Simulation summary

Within r²SCAN+rVV10, a shorted FeCAP made of (001)-oriented Pca21 ZrO2 and Mo(110) electrodes (6 cation planes thick, bcc Mo strained to fit the film, abrupt single-domain model, polarization counted from cubic fluorite, at the interface that the polarization points away from) (remark: not checked against measurements) is found to have an out-of-plane separation Δz between the film's outermost cations and the electrode's terminating plane of 2.79 angstrom, an electrode rumpling (first atomic layer) of 0.27 angstrom, a net charge of the nearer electrode half by Bader partitioning, normalised to interface area of 3.05 e/nm², an average net Bader charge of the outermost O in the film of -1.25 e and a height of the film's outermost O atom relative to its last cation plane of 1.50 angstrom.

Within r²SCAN+rVV10, an MFM capacitor at V = 0 (film: Pca21 Hf0.5Zr0.5O2 (001), both electrodes: VN (111) with V termination) (8 cation planes thick, ordered alloy, rock-salt VN strained to fit the film, abrupt single-domain model, polarization counted from cubic fluorite, at the interface that the polarization points away from) (remark: not checked against measurements) is found to have an out-of-plane separation Δz between the film's outermost cations and the electrode's terminating plane of 2.78 angstrom, an electrode rumpling (first atomic layer) of 0.26 angstrom, a net charge of the nearer electrode half by Bader partitioning, normalised to interface area of 4.69 e/nm², an average net Bader charge of the outermost O in the film of -1.34 e and a height of the film's outermost O atom relative to its last cation plane of 1.76 angstrom.

a Mo(110)/m-Hf0.5Zr0.5O2(001) (P21/c)/Mo(110) capacitor under short-circuit boundary conditions (8 cation planes thick, ordered alloy, clamped to the polar phase's lattice, twofold axis a along the polar phase's long axis, bcc Mo strained to fit the film, abrupt single-domain model, at the wider of its two interfaces) was studied in r²SCAN+rVV10 (remark: not checked against measurements), where its out-of-plane separation Δz between the film's outermost cations and the electrode's terminating plane equals 2.76 angstrom, its electrode rumpling (first atomic layer) equals 0.30 angstrom, its net charge of the nearer electrode half by Bader partitioning, normalised to interface area equals 1.46 e/nm², its average net Bader charge of the outermost O in the film equals -1.27 e and its height of the film's outermost O atom relative to its last cation plane equals 1.27 angstrom.

a short-circuited TiN(111)/Al0.67Sc0.33N(0001)/TiN(111) capacitor with a wurtzite film and Ti-terminated electrodes (8 cation planes thick, ordered alloy with zigzag chains of the rarer cation, at +2% biaxial strain, rock-salt TiN strained to fit the film, abrupt single-domain model, at the interface that the polarization points toward) was studied in r²SCAN+rVV10 (remark: not checked against measurements), where its out-of-plane separation Δz between the film's outermost cations and the electrode's terminating plane equals 2.57 angstrom, its electrode rumpling (first atomic layer) equals 0.23 angstrom, its net charge of the nearer electrode half by Bader partitioning, normalised to interface area equals 0.43 e/nm², its average net Bader charge of the outermost N in the film equals -2.24 e and its height of the film's outermost N atom relative to its last cation plane equals -0.47 angstrom.

a shorted capacitor of polar (Pca21) Hf0.5Zr0.5O2 (001) between Hf-ended HfN(111) electrodes (8 cation planes thick, ordered alloy, rock-salt HfN strained to fit the film, abrupt single-domain model, polarization counted from cubic fluorite, at the interface that the polarization points away from) was studied in r²SCAN+rVV10 (remark: not checked against measurements; the electrode is strained by up to 5.3%; the film became distorted at an interface), where its out-of-plane separation Δz between the film's outermost cations and the electrode's terminating plane equals 2.89 angstrom, its electrode rumpling (first atomic layer) equals 0.19 angstrom, its net charge of the nearer electrode half by Bader partitioning, normalised to interface area equals 5.57 e/nm², its average net Bader charge of the outermost O in the film equals -1.39 e and its height of the film's outermost O atom relative to its last cation plane equals 1.61 angstrom.

Within r²SCAN+rVV10, a shorted capacitor of tetragonal (P4mm) PbTiO3 (001) between RuO2-ended SrRuO3(001) electrodes (17 cation planes thick, ending in PbO, cubic perovskite SrRuO3 strained to fit the film, abrupt single-domain model, with Sr in place of all the outermost cations at its top interface, polarized away from the top interface, at the interface that the polarization points away from) (remark: not checked against measurements) is found to have an out-of-plane separation Δz between the film's outermost cations and the electrode's terminating plane of 2.19 angstrom, an electrode rumpling (first atomic layer) of 0.09 angstrom, a net charge of the nearer electrode half by Bader partitioning, normalised to interface area of -0.66 e/nm², an average net Bader charge of the outermost O in the film of -1.15 e and a height of the film's outermost O atom relative to its last cation plane of 0.21 angstrom.

Within r²SCAN+rVV10, a shorted FeCAP made of (111)-oriented Pca21 Hf0.5Zr0.5O2 and Ru(0001) electrodes (6 cation planes thick, ordered alloy, hcp Ru strained to fit the film, abrupt single-domain model, polarization counted from cubic fluorite, with Si in place of all the outermost cations at its top interface, polarized away from the top interface, at the interface that the polarization points toward) (remark: not checked against measurements; the film became distorted at an interface) is found to have an out-of-plane separation Δz between the film's outermost cations and the electrode's terminating plane of 2.79 angstrom, an electrode rumpling (first atomic layer) of 0.16 angstrom, a net charge of the nearer electrode half by Bader partitioning, normalised to interface area of -0.78 e/nm², an average net Bader charge of the outermost O in the film of -1.27 e and a height of the film's outermost O atom relative to its last cation plane of 0.79 angstrom.

Within r²SCAN+rVV10, a short-circuited RuAl(110)/HfO2(001)/RuAl(110) capacitor with a ferroelectric Pca2_1 film (8 cation planes thick, CsCl-type RuAl strained to fit the film, abrupt single-domain model, polarization counted from cubic fluorite, at the interface that the polarization points toward) (remark: not checked against measurements) is found to have an out-of-plane separation Δz between the film's outermost cations and the electrode's terminating plane of 2.43 angstrom, an electrode rumpling (first atomic layer) of 0.46 angstrom, a net charge of the nearer electrode half by Bader partitioning, normalised to interface area of -0.31 e/nm², an average net Bader charge of the outermost O in the film of -1.32 e and a height of the film's outermost O atom relative to its last cation plane of 0.68 angstrom.